Computed values

When the gas-phase reaction PH2(tBu) → PH + isobutane is calculated with r2SCAN-D4//PBE0-D3(BJ) (remark: not checked against measurements), the reaction enthalpy at 298 K is 187.4 kJ/mol.

We ran PBE0-D3(BJ) on the gas-phase reaction Ir(CH2CHCH2)(CO)3 → Ir(CO)3 + CH2CHCH2 (remark: not checked against measurements) and found that its reaction enthalpy at 298 K is 262.4 kJ/mol and its reaction entropy at 298 K and 1 bar is 196 J/(mol K).

We ran r2SCAN-D4//ωB97X-D3(BJ) on the gas-phase reaction HfI4 + HOSiH2OSiH2OH → Hf(OSiH2OSiH2OH)I3 + HI (second reactant: a molecular model of a pair of neighbouring silanols; surface modeled: silica) (remark: not checked against measurements; the new group bends back onto the metal, which a surface may not allow) and found that its reaction enthalpy at 298 K is -62.2 kJ/mol.

We ran r2SCAN+rVV10//PBE0-D3(BJ) on the gas-phase reaction CH3C(O)CHCO → OCCHCO + CH3 (remark: not checked against measurements) and found that its reaction enthalpy at 298 K is 318.3 kJ/mol.

We ran r2SCAN-D4//PBE0-D3(BJ) on the gas-phase reaction CH3C(CH3)NCCH → CH3CNCCH + CH3 (remark: not checked against measurements) and found that its reaction enthalpy at 298 K is 360.5 kJ/mol.

When the gas-phase reaction AlH2Br → AlHBr + H is calculated with RPBE//PBE0-D3(BJ) (remark: not checked against measurements), the reaction enthalpy at 298 K is 316.7 kJ/mol.

When the gas-phase oxidative addition CuCl + N2H4 → Cu(NH2)2Cl is calculated with ωB97M-V//ωB97X-D3(BJ) (remark: this method missed its lab check on transition metals' reaction enthalpies; spin-contaminated), the reaction enthalpy at 298 K is 1.8 kJ/mol, the Gibbs energy of reaction at 100 °C and 1 bar is 49.3 kJ/mol, the Gibbs energy of reaction at 200 °C and 1 bar is 61.6 kJ/mol, the Gibbs energy of reaction at 300 °C and 1 bar is 73.6 kJ/mol and the Gibbs energy of reaction at 400 °C and 1 bar is 85.1 kJ/mol.

When the gas-phase reaction IrF5 + SiH4 → IrHF4 + SiH3F is calculated with r2SCAN-D4//PBE0-D3(BJ) (remark: not checked against measurements; spin-orbit coupling is treated only roughly; a ground state's spin is unsure), the reaction enthalpy at 298 K is -255.7 kJ/mol.

We ran ωB97M-V//ωB97X-D3(BJ) on the gas-phase abstraction Pt(MeCp)(CH3)3 + OH → Pt(cyclo[C(CH2)CHCHCHCH])(CH3)3 + H2O (remark: this method missed its lab check on transition metals' reaction enthalpies) and found that its reaction enthalpy at 298 K is -102.6 kJ/mol, its Gibbs energy of reaction at 100 °C and 1 bar is -103.5 kJ/mol, its Gibbs energy of reaction at 200 °C and 1 bar is -104.4 kJ/mol, its Gibbs energy of reaction at 300 °C and 1 bar is -105.4 kJ/mol and its Gibbs energy of reaction at 400 °C and 1 bar is -106.5 kJ/mol.

We ran PBE0-D3(BJ) on the gas-phase reaction Ir(acac)(CO)2 + H2 → IrH(CO)2 + Hacac (acac: acetylacetonato) (remark: not checked against measurements) and found that its reaction enthalpy at 298 K is 175.6 kJ/mol and its reaction entropy at 298 K and 1 bar is 96 J/(mol K).

When the gas-phase reaction Rh(hfac)(CO)2 → Rh(CO)2 + hfac (hfac: hexafluoroacetylacetonate) is calculated with CCSD(T)//PBE0-D3(BJ) (remark: not checked against measurements), the reaction enthalpy at 298 K is 444.7 kJ/mol.

When the gas-phase abstraction Ni(tmeda)Cl2 + H → Ni(tmeda)Cl + HCl (tmeda: tetramethylethylenediamine) is calculated with ωB97M-V//ωB97X-D3(BJ) (remark: this method missed its lab check on transition metals' reaction enthalpies), the reaction enthalpy at 298 K is -79.9 kJ/mol, the Gibbs energy of reaction at 100 °C and 1 bar is -98.4 kJ/mol, the Gibbs energy of reaction at 200 °C and 1 bar is -102.8 kJ/mol, the Gibbs energy of reaction at 300 °C and 1 bar is -106.8 kJ/mol and the Gibbs energy of reaction at 400 °C and 1 bar is -110.5 kJ/mol.

When the gas-phase reaction Hf(NEt2)4 → HfH(NEt2)3 + EtN=CHMe is calculated with PBE0-D3(BJ) (remark: not checked against measurements), the reaction enthalpy at 298 K is 169.8 kJ/mol and the reaction entropy at 298 K and 1 bar is 194 J/(mol K).

When the gas-phase reaction TiCp(OMe)3 + H2 → TiCpH(OMe)2 + MeOH is calculated with PBE0-D3(BJ) (remark: not checked against measurements), the reaction enthalpy at 298 K is 108.6 kJ/mol and the reaction entropy at 298 K and 1 bar is 36 J/(mol K).

We ran ωB97M(2)//PBE0-D3(BJ) on the gas-phase reaction SiEtF3 → SiHF3 + C2H4 (remark: not checked against measurements) and found that its reaction enthalpy at 298 K is 143.8 kJ/mol.

We ran CCSD(T)//ωB97X-D3(BJ) on the metathesis reaction SnCl4 + AlH(CH3)2 → SnHCl3 + Al(CH3)2Cl in the gas phase (remark: not checked against measurements) and found that its reaction enthalpy at 298 K is -101.7 kJ/mol.

We ran r2SCAN-D4//ωB97X-D3(BJ) on the metathesis reaction NbI5 + Al(CH3)3 → Nb(CH3)I4 + Al(CH3)2I in the gas phase (remark: not checked against measurements) and found that its reaction enthalpy at 298 K is -32.4 kJ/mol.

When the gas-phase reaction EtCpH → cyclo[C(CH2)CH2CHCHCH] + CH3 (EtCpH: 1-ethylcyclopentadiene) is calculated with r2SCAN-D4//PBE0-D3(BJ), the reaction enthalpy at 298 K is 248.0 kJ/mol.

When the gas-phase reaction SiCl3OC(CH3)(CHC(CH3)(O)) → CH3CCC(CH3)O + SiCl3OH is calculated with RPBE//PBE0-D3(BJ) (remark: not checked against measurements), the reaction enthalpy at 298 K is 84.6 kJ/mol.

We ran PW6B95-D3(BJ)//ωB97X-D3(BJ) on the metathesis reaction BBr3 + AlCl3 → BBr2Cl + AlBrCl2 in the gas phase (remark: not checked against measurements) and found that its reaction enthalpy at 298 K is -10.1 kJ/mol.

We ran CCSD(T)//ωB97X-D3(BJ) on the metathesis reaction BCl3 + Si2H6 → BHCl2 + SiH3SiH2Cl in the gas phase (remark: not checked against measurements) and found that its reaction enthalpy at 298 K is -12.5 kJ/mol.

We ran PBE0-D3(BJ)//ωB97X-D3(BJ) on the gas-phase ligand exchange ZrCl4 + AlH3 → ZrHCl3 + AlH2Cl (remark: not checked against measurements) and found that its reaction enthalpy at 298 K is 38.1 kJ/mol.

When the gas-phase reaction cyclo[C(CH2CH3)CH2CH2CH2CH] → cyclo[C(CH2)CH2CH2CH2CH] + CH3 is calculated with RPBE//PBE0-D3(BJ), the reaction enthalpy at 298 K is 267.2 kJ/mol.

When the gas-phase reaction MoH2Cp2 + B(OH)(OSiH3)2 → MoH(OB(OSiH3)2)Cp2 + H2 (second reactant: a molecular model of boron's hydroxyl; surface modeled: silica) is calculated with PBE0-D3(BJ)//ωB97X-D3(BJ) (remark: not checked against measurements), the reaction enthalpy at 298 K is 14.9 kJ/mol.

We ran PBE0-D3(BJ) on the gas-phase reaction SiH2(NMe2)2 → SiH(NMe2) + HNMe2 (remark: not checked against measurements) and found that its reaction enthalpy at 298 K is 211.9 kJ/mol and its reaction entropy at 298 K and 1 bar is 166 J/(mol K).

When the gas-phase reaction TaF4(NiPr2) → TaF4(NHiPr) + propene is calculated with PBE0-D3(BJ) (remark: not checked against measurements), the reaction enthalpy at 298 K is 74.9 kJ/mol and the reaction entropy at 298 K and 1 bar is 188 J/(mol K).

We ran r2SCAN-D4//ωB97X-D3(BJ) on the metathesis reaction MoO2Cl2 + Zn(C2H5)2 → MoO2(C2H5)Cl + Zn(C2H5)Cl in the gas phase (remark: not checked against measurements) and found that its reaction enthalpy at 298 K is -48.3 kJ/mol.

We ran CCSD(T)//PBE0-D3(BJ) on the gas-phase reaction Hf(OMe)3(OiPr) → HfH(OMe)3 + Me2CO (remark: not checked against measurements) and found that its reaction enthalpy at 298 K is 221.4 kJ/mol.

When the silylation channel of the gas-phase RuF5 + SiH4 reaction leading to Ru(SiH3)F4 + HF is calculated with PBE0-D3(BJ)//ωB97X-D3(BJ) (remark: not checked against measurements; spin-contaminated; a species has a lower, rearranged form; a species is a high-lying doublet, not what would really form), the reaction enthalpy at 298 K is -112.0 kJ/mol.

We ran ωB97M-V//PBE0-D3(BJ) on the gas-phase reaction ZrEt(OMe)3 → ZrH(OMe)3 + C2H4 (remark: not checked against measurements) and found that its reaction enthalpy at 298 K is 113.7 kJ/mol, its Gibbs energy of reaction at 298 K and 1 bar is 72 kJ/mol, its Gibbs energy of reaction at 500 K and 1 bar is 41 kJ/mol and its Gibbs energy of reaction at 700 K and 1 bar is 11 kJ/mol.

When the gas-phase reaction SbMe3 + H2O → SbMe2(OH) + CH4 is calculated with ωB97M-V//PBE0-D3(BJ) (remark: not checked against measurements), the reaction enthalpy at 298 K is -44.0 kJ/mol, the Gibbs energy of reaction at 298 K and 1 bar is -44 kJ/mol, the Gibbs energy of reaction at 500 K and 1 bar is -44 kJ/mol and the Gibbs energy of reaction at 700 K and 1 bar is -44 kJ/mol.

When the bimolecular oxidative-addition reaction between Ni(CO)3(g) and H2(g) producing NiH2(CO)3(g) is calculated with PW6B95-D3(BJ)//ωB97X-D3(BJ) (remark: the same calculation in ωB97M-V missed its lab check on transition metals' reaction enthalpies; a species has a lower, rearranged form; the path may end in a higher isomer of the product), the reaction enthalpy at 298 K is 72.2 kJ/mol.